Simulation summary

With r2SCAN+rVV10, we obtain for Hf_W with adjacent adsorbed H in monolayer 2H-WSe₂ without substrate (remark: the same atoms are lower as another defect; not checked against measurements) a complex binding energy (> 0 is attractive) for neutral pair from neutral constituents of 1.45 eV.

With HSE, we obtain for Cr on Mo's site beside O on S's site in free-standing monolayer 2H-MoS2 (remark: not checked against measurements) a complex binding energy (> 0 is attractive) for neutral pair from neutral constituents of -0.01 eV.

Calculations on a single In-for-B substitution adjacent to adsorbed atomic hydrogen in a monolayer of hexagonal BN in vacuum with rev-vdW-DF2 (remark: depends on the cell's size; not checked against measurements) yield a complex binding energy (> 0 is attractive) for neutral pair from neutral constituents of 3.60 eV.

Calculations on substitutional Fe on the W site next to S vacancy in freestanding 2H-WS₂ monolayer with HSE (remark: not checked against measurements) yield a complex binding energy (> 0 is attractive) for neutral pair from neutral constituents of 1.01 eV.

With RPBE, we obtain for Al on Lu's site paired with one Lu vacancy in Al2Lu (space group Fd-3m) (remark: not checked against measurements) a complex binding energy (> 0 is attractive) for Lu vacancy and Al on Lu's site of -0.08 eV.

Calculations on Sc on Al's site paired with one Al vacancy in ScAl (space group Pm-3m) with r²SCAN (remark: not checked against measurements; uses lower magnetic states in which it wasn't relaxed) yield a complex binding energy (> 0 is attractive) for Al vacancy and Sc on Al's site of 0.00 eV.

Calculations on substitutional Mn on the Mo site next to Se vacancy in freestanding 2H-MoSe₂ monolayer with r2SCAN+rVV10 (remark: not checked against measurements) yield a complex binding energy (> 0 is attractive) for neutral pair from neutral constituents of 0.98 eV.

Calculations on Mo vacancy next to an tellurium vacancy in free-standing monolayer 2H-MoTe₂ with HSE (remark: not checked against measurements) yield a complex binding energy (> 0 is attractive) for neutral pair from neutral constituents of 1.88 eV.

With GGA-PBEsol, we obtain for an aluminum interstitial in Li-Al compound LiAl (space group Fd3̄m, no. 227) (remark: not checked against measurements; its lowest form is Al on Li's site plus Li interstitial) a complex binding energy (> 0 is attractive) for Al on Li's site and Li interstitial of 0.13 eV.

With r²SCAN, we obtain for Ru-Si divacancy in Ru2Si (space group Pnma) (remark: not checked against measurements; its lowest form is 2 × Ru vacancy plus Ru on Si's site; uses lower magnetic states in which it wasn't relaxed) a complex binding energy (> 0 is attractive) for 2 × Ru vacancy and Ru on Si's site of 0.60 eV.

With RPBE, we obtain for Co on Si's site paired with one Si vacancy in CoSi (space group P213) (remark: not checked against measurements; uses lower magnetic states in which it wasn't relaxed) a complex binding energy (> 0 is attractive) for Si vacancy and Co on Si's site of 0.10 eV.

With RPBE, we obtain for W on Si's site paired with one Si vacancy in tungsten silicide (W₅Si₃) (space group I4/mcm, no. 140) (remark: not checked against measurements) a complex binding energy (> 0 is attractive) for Si vacancy and W on Si's site of 0.00 eV.

With GGA-PBEsol, we obtain for the aluminum vacancy in Os-Al compound OsAl (space group Pm3̄m, no. 221) (remark: not checked against measurements; its lowest form is Os vacancy plus Os on Al's site) a complex binding energy (> 0 is attractive) for Os vacancy and Os on Al's site of 0.46 eV.

Calculations on Pd on Al's site paired with one Al vacancy in Pd-Al compound Pd₂Al₃ (space group P3̄m1, no. 164) with GGA-PBEsol (remark: not checked against measurements; its lowest form is 2 × Al vacancy plus Pd interstitial) yield a complex binding energy (> 0 is attractive) for 2 × Al vacancy and Pd interstitial of 0.40 eV.

Calculations on Au on Al's site paired with one Al vacancy in Au-Al compound AuAl (space group P2₁/m, no. 11) (cell_angle_beta 92) with RPBE (remark: not checked against measurements) yield a complex binding energy (> 0 is attractive) for Al vacancy and Au on Al's site of 0.07 eV.

Calculations on Al on Hf's site paired with one Hf vacancy in Hf-Al compound HfAl (space group Cmcm, no. 63) with GGA-PBEsol (remark: not checked against measurements; its lowest form is Al vacancy plus 2 × Al on Hf's site) yield a complex binding energy (> 0 is attractive) for Al vacancy and 2 × Al on Hf's site of 0.82 eV.

With GGA-PBEsol, we obtain for Ni-Al divacancy in Ni-Al compound Ni₂Al₃ (space group P3̄m1, no. 164) (remark: not checked against measurements) a complex binding energy (> 0 is attractive) for Al vacancy and Ni vacancy of 0.60 eV.

With RPBE, we obtain for Al on Ru's site paired with one Ru vacancy in Ru2Al3 (space group I4/mmm) (remark: not checked against measurements; uses lower magnetic states in which it wasn't relaxed) a complex binding energy (> 0 is attractive) for Ru vacancy and Al on Ru's site of 0.30 eV.

With r²SCAN, we obtain for Al on Ni's site paired with one Ni vacancy in Al-Ni compound Al₃Ni (space group Pnma, no. 62) (remark: not checked against measurements) a complex binding energy (> 0 is attractive) for Ni vacancy and Al on Ni's site of 0.09 eV.

Calculations on Hf-Si divacancy in hafnium silicide (HfSi) (space group Pnma, no. 62) with r²SCAN (remark: not checked against measurements) yield a complex binding energy (> 0 is attractive) for Si vacancy and Hf vacancy of 0.69 eV.